Computed values

Task: estimate the G0W0@ωB97X-D3(BJ)//ωB97X-D3(BJ) result for gaseous AlPhCl (name: chloro(phenyl)aluminium) (remark: not checked against measurements).
Answer: E_B of occupied level 1 (numbered from the HOMO, degenerate levels grouped) 8.1 eV, E_B of occupied level 2 (numbered from the HOMO, degenerate levels grouped) 9.4 eV, E_B of occupied level 3 (numbered from the HOMO, degenerate levels grouped) 10.7 eV, E_B of occupied level 4 (numbered from the HOMO, degenerate levels grouped) 11.2 eV, E_B of occupied level 5 (numbered from the HOMO, degenerate levels grouped) 11.9 eV and E_B of occupied level 6 (numbered from the HOMO, degenerate levels grouped) 12.3 eV

Task: estimate the rev-vdW-DF2 on r²SCAN+rVV10 geometries result for Na adatom on free-standing 1H-phase MoS2 monolayer under 6% biaxial tension with a top-face and a bottom-face S vacancy placed as close as possible (remark: the same calculation in r2SCAN+rVV10 missed its lab check; the highest hop lies on one face, not in the crossing).
Answer: E_TS (through-sheet penetration, free atom = 0) -0.79 eV and relative energy of the pass-through transition state (zero: adatom on pristine sheet) 1.24 eV

Q: What does r²SCAN ΔSCF on r²SCAN+rVV10 geometries give for a Ta atom (in Cl3H2NTa; bonded to N and 3 Cl, and to N of the surface) of the adsorbed product of the step N-TaCl4* + NH2 → N-TaCl3(NH2)* + Cl (earlier: TaCl5 binds at N-H and loses Cl as HCl) on θ-TaN(0001), with a full layer of NH in the places of the next N (adsorbed at an areal density of 1.12/nm²) (remark: not checked against measurements; an idealized termination; the slab is probably too thin, so it may be 0.4 eV off; the product may have lower forms; less sure for a transition metal in a compound)?
A: The shift in Ta 4f7/2 core ionisation energy (binding energy plus adsorbate-free surface work function) relative to tantalum attached to 5 Cl in TaCl5 gas is -6.19 eV, the initial-state Ta 4f7/2 binding energy shift (vs. Ta bound to 5 Cl in gaseous TaCl5, work function of the adsorbate-free surface added) is -3.23 eV and the final-state (FS) term of the Ta 4f7/2 CLS (ref. Ta bound to 5 Cl in TaCl5 gas, adsorbate-free surface WF added) is -2.96 eV.

Task: estimate the rev-vdW-DF2//r²SCAN+rVV10 result for the reaction O(g) → O(surface) on initially unpassivated silver (111) surface with oxygen adsorbed to an areal density of 10.4 atoms/nm² (0.86 nm² surface cell) (remark: r2SCAN+rVV10 missed its lab check; a rebuilt layer, which a real surface needn't reach).
Answer: avg. reaction energy, zero to current coverage -3.52 eV

Q: What does r²SCAN give for a Ga atom (with a share of the trapped electrons; neighbours O at 1.92, 1.94 and 2.05 Å; nearest metal In at 2.87 Å; 2.45 Å from the defect) at interstitial H (charge -1; as a hydroxyl; nearest metals Ga at 2.4 Å, Ga at 2.5 Å, In at 2.6 Å, In at 2.7 Å and Zn at 3.2 Å) in amorphous oxide with a metal composition of In:Ga:Zn = 3:1:2 (remark: a learned potential made the glass; it may ionize in a larger cell; metals trap two of the electrons, and in HSE06 such forms are almost never as stable as charge +1)?
A: The change in atomic-sphere s occupancy Δn_s (same atom, with the defect minus without) is 0.19.

Task: estimate the HSE06 result for a complex of beryllium on the aluminum site and titanium on the aluminum site (Be_{Al}–Ti_{Al}) in wurtzite aluminium nitride (charge -1, spin 1/2, about Cs symmetry, nucleus: N with 3 Al at 1.87 Å and 1 Ti at 2.14 Å, 2.14 Å from the atom with the most spin).
Answer: N_p↑ − N_p↓ in the atom's PAW sphere 0.001 electrons

Q: What does HSE06 give for a complex of fluorine on the oxygen site and an oxygen vacancy (F_{O}–V_{O}) in θ-aluminium oxide (charge 0, spin 1/2, on the O site with 3 Al at a mean 1.83 Å and the O site with 3 Al at a mean 1.79 Å, about C1 symmetry, nucleus: Al with 2 O at 1.82 to 1.85 Å and 1 Al at 2.46 Å, with the most spin)?
A: The quadrupole coupling constant C_Q(²⁷Al) is 21.8 MHz, the EFG asymmetry parameter η is 0.78, the net spin within the atom's Voronoi cell is 0.268 electrons, the s-projected spin magnetization within the atom's PAW sphere is 0.003 electrons, the N_p↑ − N_p↓ in the atom's PAW sphere is 0.080 electrons and the d-projected spin magnetization within the atom's PAW sphere is 0.023 electrons.

Task: estimate the r²SCAN result for monolayer NbOCl2 (NbOI2 type) (-2% strain on the metal-oxygen chain axis, other lattice vector held, relaxed from a polar initial guess) (remark: not checked against measurements).
Answer: calculated bandgap energy 1.02 eV

Q: What does HSE06 on r²SCAN+rVV10 geometries give for Hf0.75Zr0.25O2 + 3.12 at.% Ti (cation basis), orthorhombic Pbca, antipolar (zero external stress, random alloy modelled by one Hf23Zr8TiO64 SQS) (remark: not checked against measurements)?
A: The calculated bandgap energy (counting any defect levels) is 4.75 eV.

Task: estimate the HSE06 result for a complex of hafnium on the yttrium site and hafnium on the yttrium site (Hf_{Y}–Hf_{Y}) in cubic yttrium(III) oxide (charge -1, spin 1/2, on the Y site with 6 O at a mean 2.28 Å and the Y site with 6 O at a mean 2.28 Å, about C1 symmetry, nucleus: Hf with 6 O at 2.01 to 2.20 Å, part of the defect, 3.45 Å from the atom with the most spin) (remark: hardly checked against measurements for such a metal; the isotropic part lacks core polarization).
Answer: ¹⁷⁷Hf Fermi contact hyperfine interaction 2.98 MHz and ¹⁷⁷Hf anisotropic hyperfine parameter b (A∥ = a + 2b) 0.14 MHz

Task: estimate the result of a mean-field microkinetic model on optB88-vdW//rev-vdW-DF2 (worse than guessing on published processes) for thermal CoSi2 ALD on the Co/Si termination of CoSi2(110) with an added H2 pulse after each Co(iPr-dad)2/SiHCl3 sequence (doses: 10 Pa for 2 s then 100 Pa for 10 s then 100 Pa for 10 s, with 5 s purges, iPr-dad: 1,4-diisopropyl-1,4-diazabutadiene) (remark: this model missed its lab check; the model has no sink for the precursor's carbon, so any that stays limits growth; some by-products' volatility is assumed; no growth of CoSi2, with solid Si3N4 favoured; that may be false, as this functional puts deposition too far uphill).
Answer: net GPC (Co, 100 °C) 0.00 atoms/nm², net GPC (Si, 100 °C) -0.0070 atoms/nm², net GPC (Co, 200 °C) 0.00 atoms/nm², net GPC (Si, 200 °C) 0.00 atoms/nm², net GPC (Co, 300 °C) -0.0080 atoms/nm² and net GPC (Si, 300 °C) -0.016 atoms/nm²

Q: What does HSE06+rVV10 on r²SCAN+rVV10 geometries give for single Pb atom on freestanding 1T-SnS2 monolayer with one S vacancy in the top S layer (remark: the same calculation in r2SCAN+rVV10 missed its lab check)?
A: The binding strength at the deepest site, measured from the isolated atom (positive if bound) is 3.39 eV, the E_TS (through-sheet penetration, free atom = 0) is -1.34 eV, the energy at the most stable site relative to an adatom on the pristine sheet is -1.20 eV and the relative energy of the pass-through transition state (zero: adatom on pristine sheet) is 0.85 eV.

Task: estimate the optB88-vdW//rev-vdW-DF2 result for cyclo[CH2CH2CH2CHCH] adsorbed on Ir(100) (remark: the same calculation in rev-vdW-DF2 missed its lab check on binding energies).
Answer: adsorption Gibbs free energy ΔG_ads(T, p) at T = 200 °C and p = 10 Pa, harmonic approximation -0.49 eV, adsorption Gibbs free energy ΔG_ads(T, p) at T = 300 °C and p = 10 Pa, harmonic approximation -0.21 eV and adsorption Gibbs free energy ΔG_ads(T, p) at T = 400 °C and p = 10 Pa, harmonic approximation 0.06 eV

Task: estimate the r²SCAN result for N interstitial near the SiO2/Si3N4 interface (5.6 Å from interface 1 in the amorphous SiO2 layer, with 1 O and 1 Si nearest neighbors at charge 0 versus 1 O and 2 Si at charge -1) (remark: one site in one model; the same calculation in HSE06 missed its lab check).
Answer: E_t − E_v (0/-1), a-Si3N4 1.91 eV

Task: estimate the DD-PBE0 on HSE06 geometries result for a complex of silicon on the boron site and a nitrogen vacancy (Si_{B}–V_{N}) in boron nitride (BN) (F-43m, cubic) (charge 0, spin 1, about C3v symmetry, nucleus: N with 4 B at 1.56 to 1.58 Å, 3.39 Å from the atom with the most spin, mean of 3 alike).
Answer: ¹⁴N isotropic hyperfine coupling constant -0.87 MHz, ¹⁴N anisotropic hyperfine constant b (A∥ = a + 2b) 0.38 MHz and net spin within the atom's Voronoi cell 0.003 electrons

Task: estimate the PBEsol ΔSCF on r²SCAN+rVV10 geometries result for an O atom (bonded to H and C) of intact adsorbed HCOOH on clean GaAs(110) (adsorbed at an areal density of 0.74/nm²) (remark: not checked against measurements; less sure, as electrons probably drifted into a level that the hole pulls down).
Answer: change in oxygen 1s binding energy from that of oxygen bonded to hydrogen and carbon in HCOOH vapor -1.77 eV

Q: What does r²SCAN ΔSCF on r²SCAN+rVV10 geometries give for a Cl atom (bonded to Si) of intact adsorbed SiMeCl3 on adsorbate-free Ru (0001) facet (adsorbed at an areal density of 0.99/nm²) (remark: not checked against measurements; at best metastable, as a reacted form is lower)?
A: The initial-state part of the Cl 2p3/2 shift (relative to Cl bonded to Si in gaseous SiMeCl3, after adding the adsorbate-free surface's work function) is 1.29 eV.

Q: What does HSE06 give for zinc on the titanium site (Zn_{Ti}) in anatase titania (I4_1/amd, tetragonal) (total spin moment of 2 μB in the +2 charge state and 1 μB in the +1 charge state) (remark: the same atoms are lower as another defect; such energies were too low in their lab check)?
A: The vertical emission energy for radiative electron capture at charge state +2 is 1.64 eV.

Q: What does r²SCAN ΔSCF on HSE06 geometries give for an O atom (bonded to 3 Al at 1.79 to 1.85 Å; 2.5 Å from the defect's centre; 5.3 Å into the amorphous Al2O3 from the other interface) at an O vacancy (charge 0; 5.2 Å into the amorphous Al2O3 from the interface) in a stack of amorphous Al2O3/amorphous In3GaZn2O8 heterostructure (remark: atoms' shifts narrowly missed their lab check; one small model of the interface)?
A: The E_B − ⟨E_B⟩ for O 1s (average taken inside the amorphous Al2O3 without the defect) is 0.04 eV.

Q: What does HSE06 give for an N dangling bond (backed by three Ga) near the interface of HfO2 on GaN(0001) (1.2 Å into the GaN from interface 2, the N face, (000-1), of GaN against HfO2, total charge +1, reaction: among the atoms of N-H + H on an anion, a step that breaks N-H and O-H and forms N-H and O-H) (remark: one path at one site in one model; a more direct path may be much lower; not checked against measurements)?
A: The E_TS relative to isolated DB⁰ + H2(g) + h⁺ at the GaN VBM is -2.69 eV.

Task: estimate the HSE06 result for an added O atom (bonded to 2 Si at 1.62 Å with an angle of 155°; 8.1 Å into the Si from the interface) at interstitial O (charge 0; 8.1 Å into the Si from the interface) in a stack of SiO2 on Si(001) under 1.5% biaxial compression (remark: one small model of the interface).
Answer: ground-state O partial charge from intrinsic atomic orbitals -0.92 e

Task: estimate the r²SCAN result for an H atom (neighbours Zn at 1.62 Å (which has 3 O), In at 1.84 Å (4 O); nearest O at 2.44 and 2.70 Å) at an O vacancy with one H 2.9 Å away (charge 0; as H on metal; the missing O was bonded to 3 In; the metals nearest to the vacant site are In at 2.1 Å, In at 2.5 Å, In at 2.6 Å, Ga at 2.7 Å and Ga at 3.1 Å) in amorphous oxide with a metal composition of In:Ga:Zn = 2:1:3 (remark: a learned potential made the glass; the structure isn't a minimum in HSE06; it may ionize in a larger cell; this form is never the stable one in HSE06).
Answer: s-projected atomic spin population (PAW sphere) 0.009 electrons

Task: estimate the r²SCAN + one-dimensional multiphonon theory with HSE06 coupling result for a complex of fluorine on the oxygen site and magnesium on the silicon site (F_{O}–Mg_{Si}) in quartz (silicon dioxide) (P3_221, trigonal) (total spin moment of 1 μB in the 0 charge state and 0 μB in the -1 charge state) (remark: the carrier changes its orbital on the way; from an extrapolated curve; other routes probably dominate; near or past the s-wave limit, so it only shows fast capture; such values missed their lab check badly, and real capture can be far faster).
Answer: direct NMP hole capture cross section, 300 K, charge state -1 1.1e-13 cm²

Q: What does HSE06 on r²SCAN geometries give for a Ga atom (bonded to 5 O; 3.63 Å from the defect) at an O vacancy holding one H (charge -1; as H on metal; the missing O was bonded to 2 In and 1 Ga; nearest metals Ga at 1.6 Å, In at 1.9 Å, In at 2.4 Å, In at 3.1 Å and Ga at 3.1 Å) in amorphous In-Ga oxide (In:Ga = 2:1) (remark: such values missed their lab check; a learned potential made the glass; metals trap two of the electrons, and in HSE06 such forms are almost never as stable as charge +1; the sign means little, as η is near 1)?
A: The C_Q(⁷¹Ga) is 22.1 MHz.